Computed values

Compound & System & Method & Remark & Result \\
\hline
gaseous B(OH) & name: hydroxoboron & CCSD(T)//ωB97X-D3(BJ) & not checked against measurements & vertical ionisation energy (VIE) 9.98 eV; adiabatic ionization energy 9.76 eV \\
gaseous WO(OMe) & name: methoxooxotungsten & PBE0-D3(BJ)//ωB97X-D3(BJ) & not checked against measurements & vertical ionisation energy (VIE) 8.54 eV; electron affinity at the fixed neutral geometry 1.17 eV \\
gaseous Zr(OH)2 & name: dihydroxozirconium & r2SCAN-D4//ωB97X-D3(BJ) & not checked against measurements; a ground state's spin is unsure; not a one-electron transition, so may not be a spectrum's first strong band & vertical ionisation energy (VIE) 6.51 eV \\
gaseous Ga(hfac) & name: (hexafluoroacetylacetonato)gallium & B2GP-PLYP-D3(BJ)//ωB97X-D3(BJ) & not checked against measurements & vertical ionisation energy (VIE) 9.82 eV; adiabatic ionization energy 9.02 eV; electron affinity at the fixed neutral geometry 1.14 eV; electron affinity E(optimized neutral) − E(optimized anion) 1.74 eV; VDE (anion) 2.22 eV \\
gaseous SiH2(iPr) & name: dihydrido(isopropyl)silicon & B2GP-PLYP-D3(BJ)//ωB97X-D3(BJ) & not checked against measurements & vertical ionisation energy (VIE) 7.95 eV; adiabatic ionization energy 6.94 eV; electron affinity at the fixed neutral geometry 0.62 eV; VDE (anion) 1.63 eV \\
gaseous GeMe3Cl & name: chlorotrimethylgermane & r2SCAN-D4//ωB97X-D3(BJ) & not checked against measurements & vertical ionisation energy (VIE) 9.79 eV; adiabatic ionization energy 9.25 eV \\
gaseous SbCl2(SH) & name: dichloro(sulfanyl)antimony & B2GP-PLYP-D3(BJ)//ωB97X-D3(BJ) & not checked against measurements & vertical ionisation energy (VIE) 10.03 eV; adiabatic ionization energy 9.56 eV; electron affinity at the fixed neutral geometry 0.34 eV; electron affinity E(optimized neutral) − E(optimized anion) 1.88 eV; VDE (anion) 3.17 eV \\
gaseous SnCp & name: (cyclopentadienyl)tin & PBE0-D3(BJ)//ωB97X-D3(BJ) & not checked against measurements & vertical ionisation energy (VIE) 5.81 eV; adiabatic ionization energy 5.15 eV; electron affinity at the fixed neutral geometry 0.40 eV; adiabatic electron affinity (rearranged anion) 0.86 eV; VDE of the rearranged anion 1.23 eV \\
gaseous AsOCl2 & name: dichlorooxoarsenic & CCSD(T)//ωB97X-D3(BJ) & not checked against measurements & vertical ionisation energy (VIE) 10.54 eV; adiabatic ionization energy 9.41 eV; electron affinity at the fixed neutral geometry 3.66 eV; electron affinity E(optimized neutral) − E(optimized anion) 4.27 eV; VDE (anion) 4.68 eV \\
gaseous VOBr2 & name: dibromooxovanadium & ωB97M-V//ωB97X-D3(BJ) & not checked against measurements; unsure, as CCSD(T) disagrees; the double hybrid and the other functionals disagree & vertical ionisation energy (VIE) 10.22 eV \\
gaseous FeI(CO)3 & name: tricarbonyliodoiron & r2SCAN-D4//ωB97X-D3(BJ) & not checked against measurements; a ground state's spin is unsure & vertical ionisation energy (VIE) 8.51 eV; adiabatic ionization energy 8.54 eV; electron affinity E(optimized neutral) − E(optimized anion) 3.00 eV \\
gaseous CH2CHO & name: vinoxy radical & PBE0-D3(BJ)//ωB97X-D3(BJ) & not checked against measurements & vertical ionisation energy (VIE) 10.11 eV; IP_ad (cation rearranges during geometry optimization) 9.19 eV; electron affinity at the fixed neutral geometry 1.55 eV; VDE (anion) 1.83 eV \\
gaseous pyrimidine & - & r2SCAN-D4//ωB97X-D3(BJ) & this method's mean absolute error is over its lab check's limit & vertical ionisation energy (VIE) 9.32 eV \\
gaseous TeH(OEt) & name: ethoxohydridotellurium & PBE0-D3(BJ)//ωB97X-D3(BJ) & not checked against measurements & vertical ionisation energy (VIE) 8.47 eV; adiabatic ionization energy 8.13 eV; electron affinity E(optimized neutral) − E(optimized anion) 0.83 eV; VDE (anion) 1.75 eV \\
gaseous Rh(PMe3) & name: (trimethylphosphine)rhodium & ωB97M-V//ωB97X-D3(BJ) & not checked against measurements & vertical ionisation energy (VIE) 6.29 eV; adiabatic ionization energy 6.09 eV \\
gaseous PMe2(NHMe) & name: dimethyl(methylamino)phosphine & PBE0-D3(BJ)//ωB97X-D3(BJ) & not checked against measurements & vertical ionisation energy (VIE) 8.36 eV; adiabatic ionization energy 7.12 eV \\